Q: What does r2SCAN+rVV10//rev-vdW-DF2 give for the surface reaction CH3CH(CH3)OH_ads → CH3CH(CH3)O_ads + H_ads on Ru(0001) with 9.8 × 10¹⁴ cm⁻² of preadsorbed O (in-plane cell area 1.02 nm²) (remark: the same calculation in rev-vdW-DF2 missed its lab check on clean surfaces' barriers)?
A: The activation barrier from the adsorbed reactant is 1.45 eV and the energy of the transition state less that on the clean surface, both relative to the gas is 0.34 eV.

Q: What does r2SCAN+rVV10//rev-vdW-DF2 give for the reaction Rh(hfac)(CO)2* → Rh(CO)2* + hfac* on Rh(111) precovered with 0.6 hfac per nm² (1.57 nm² cell, hfac: hexafluoroacetylacetonate) (remark: the same calculation in rev-vdW-DF2 missed its lab check on clean surfaces' barriers; the saddle is mainly another motion than the bond's breaking; the slab's lower magnetic state isn't used)?
A: The activation barrier from the adsorbed reactant is 0.78 eV, the energy of the transition state relative to the gas-phase reactant is -3.36 eV and the energy of the transition state less that on the clean surface, both relative to the gas is 0.01 eV.

Task: estimate the r2SCAN+rVV10//rev-vdW-DF2 result for cleavage of hydrogen from surface-bound CH2CH, with CH2C and H both staying adsorbed, on NiAl(100) terminated by aluminum (remark: the same calculation in rev-vdW-DF2 missed its lab check).
Answer: activation barrier from the adsorbed reactant 1.47 eV

Q: What does RPBE//rev-vdW-DF2 give for the surface reaction Al(CH3)ClI* → Al(CH3)I* + Cl* over θ-CuAl2(101) (Al/Cu termination)?
A: The activation barrier from the adsorbed reactant is 0.05 eV and the energy of the transition state relative to the gas-phase reactant is -0.65 eV.

Q: What does rev-vdW-DF2 give for chlorine loss from adsorbed SiClI2 (SiClI2* → SiI2* + Cl*) on the Ni/Si-terminated NiSi(010) slab with bulk axes b < a < c (remark: this method missed its lab check)?
A: The activation barrier from the adsorbed reactant is 0.39 eV.

Task: estimate the rev-vdW-DF2 result for the surface step Ir(acac)3* → Ir(CH3C(O)CC(CH3)O)(acac)2* + H* on a slab of Ir(211) carrying 2.2 preadsorbed Si atoms per nm² (1.82 nm² cell, acac: acetylacetonate) (remark: this method missed its lab check on clean surfaces' barriers; the barrier may be far too high, as the path may not begin at the reactant's lowest pose).
Answer: activation barrier from the adsorbed reactant 0.93 eV and energy of the transition state relative to the gas-phase reactant -1.99 eV

Q: What does RPBE//rev-vdW-DF2 give for Si3H8* → SiH3SiH2SiH2* + H* on Cl-precovered, Si-terminated Mo3Si(110) (8.9 Cl/nm²) (in-plane cell area 1.35 nm²) (remark: the barrier may be too high, as the path starts above the reactants' lowest state; the saddle has no imaginary mode on a rigid slab; the layer rearranges into a higher form than its reference, and a lower one may exist; the barrier may be too low, as DFT didn't follow the whole path; the reactant is unbound in this method, so this means little)?
A: The activation barrier from the adsorbed reactant is 2.59 eV.

Q: What does optB88-vdW//rev-vdW-DF2 give for the surface reaction NH3_ads → NH2_ads + H_ads on Mo(321) with 10.8 × 10¹⁴ cm⁻² of preadsorbed F (in-plane cell area 1.11 nm²) (remark: the same calculation in rev-vdW-DF2 missed its lab check on clean surfaces' barriers)?
A: The activation barrier from the adsorbed reactant is 1.11 eV, the reverse activation barrier from the separately adsorbed products is 1.21 eV and the energy of the transition state less that on the clean surface, both relative to the gas is 0.76 eV.

Task: estimate the optB88-vdW//rev-vdW-DF2 result for the reaction CH3* → CH2* + H* on Si-terminated NiSi2(111) precovered with 5.2 CH3 per nm² (1.15 nm² cell) (remark: the same calculation in rev-vdW-DF2 missed its lab check on clean surfaces' barriers).
Answer: activation barrier from the adsorbed reactant 1.72 eV, reverse activation barrier from the separately adsorbed products 0.85 eV and energy of the transition state less that on the clean surface, both relative to the gas 0.05 eV

Task: estimate the rev-vdW-DF2 result for CH3N(CH2)CH2CH2N(CH3)CH3(ads) → CH3N(CH3)CH2CH2N(CH2)CH2(ads) + H(ads) on CoSi2(110) with mixed Co/Si termination (remark: this method missed its lab check; the barrier may be too low, as DFT didn't follow the whole path).
Answer: activation barrier from the adsorbed reactant 1.08 eV

Task: estimate the RPBE//rev-vdW-DF2 result for CH3CO(ads) → CH2CO(ads) + H(ads) on RuAl(110) with mixed Al/Ru termination.
Answer: activation barrier from the adsorbed reactant 0.60 eV

Task: estimate the optB88-vdW//rev-vdW-DF2 result for splitting of Hf(NH3)Br3* into HfBr3* + NH3* on the mixed hafnium/nitrogen-terminated HfN(100) surface (remark: the same calculation in rev-vdW-DF2 missed its lab check).
Answer: activation barrier from the adsorbed reactant 0.73 eV

Q: What does rev-vdW-DF2 give for the reaction Zr(C2H5)Cp2Cl* → Zr(C2H4)Cp2Cl* + H* on Al-terminated D023-ZrAl3(110) (remark: this method missed its lab check)?
A: The activation barrier from the adsorbed reactant is 0.95 eV.

Task: estimate the rev-vdW-DF2 result for cleavage of chlorine from surface-bound AlCl2F, with AlClF and Cl both staying adsorbed, on Ni2Al3(10-11) terminated by aluminum (remark: this method missed its lab check).
Answer: activation barrier from the adsorbed reactant 0.47 eV and energy of the transition state relative to the gas-phase reactant -2.10 eV

Task: estimate the optB88-vdW//rev-vdW-DF2 result for H2O2(ads) → 2 OH(ads) on Co(0001) (remark: the same calculation in rev-vdW-DF2 missed its lab check; only an estimate, as no saddle converged).
Answer: activation barrier from the adsorbed reactant 0.07 eV and energy of the transition state relative to the gas-phase reactant -0.53 eV

Task: estimate the optB88-vdW//rev-vdW-DF2 result for the reaction SiCl3OH* → SiCl3* + OH* on Si-terminated tetragonal WSi2(112) precovered with 12.9 O per nm² (1.24 nm² cell) (remark: the same calculation in rev-vdW-DF2 missed its lab check on clean surfaces' barriers; the surface itself rearranges; it may split as it lands; may include a further rebuilding of the surface; only an estimate, as no saddle converged).
Answer: activation barrier from the adsorbed reactant 1.73 eV

Q: What does RPBE//rev-vdW-DF2 give for the elementary step CH3NC(CH3)NCH2* → CH3NC(CH2)NCH2* + H* on the Al/Cu-terminated η2-CuAl(001) surface, with cell axes ordered b < c < a?
A: The activation barrier from the adsorbed reactant is 1.75 eV and the energy of the transition state relative to the gas-phase reactant is -0.69 eV.